Computed values

Crystal  Space group  System  Functional  Remark  Substitution energy E$_{sub}$ [eV]
InGeGaTe$_3$  P3m1, trigonal  Zn dopant on a Ga site (Zn$_{Ga}$), site fraction 1/4  r2SCAN-L  doubtful: it includes the strain energy of another functional's geometry  0.0
ordered Ga$_{0.5}$Al$_{0.5}$O  R$\bar{3}$m, rhombohedral  N dopant on an O site (N$_{O}$), site fraction 1/14  r2SCAN+D4  -  4.7
rock-salt zinc monoxide  Fm$\bar{3}$m, cubic  Na dopant on a Zn site (Na$_{Zn}$), site fraction 1/27  mBEEF  doubtful: it includes the strain energy of another functional's geometry  0.4
Pd$_6$Cu$_2$B  Fm$\bar{3}$m, cubic  Li dopant on a Pd site (Li$_{Pd}$), site fraction 1/24  r2SCAN  doubtful  -0.4
Ta2MoCo9  P4/mmm  Cu substituting for Co (site 3 of 4), 1 in 36  PBEsol  -  0.6
ordered PtS$_{0.5}$SeTe$_{0.5}$  Cm, monoclinic  N dopant on a S site (N$_{S}$) (site 1 of 2), site fraction 1/6  r2SCAN  doubtful: it includes the strain energy of another functional's geometry  3.7
H4MnAs3NS6  R3  C substituting for N, 1 in 4  r2SCAN  -  1.9
CaTlTeI  -  S dopant on an I site (S$_{I}$) in a sheet, site fraction 1/9  SevenNet-l3i5 (machine-learned potential)  -  0.8
BaAg$_2$SnSe$_3$Te  P1, triclinic  Al dopant on a Sn site (Al$_{Sn}$), site fraction 1/4  HSE06  doubtful: it includes the strain energy of another functional's geometry  -0.9
Ca$_2$Pd$_3$Zn  R$\bar{3}$m, rhombohedral  Y dopant on a Ca site (Y$_{Ca}$), site fraction 1/8  vdW-DF3-opt1  doubtful: it includes the strain energy of another functional's geometry  -0.2
W$_4$Ag  I4/m, tetragonal  Au dopant on an Ag site (Au$_{Ag}$), site fraction 1/5  SCAN  doubtful: it includes the strain energy of another functional's geometry  -1.0
SrAu2In  R-3m  Sn substituting for In, 1 in 8  r2SCAN  -  0.2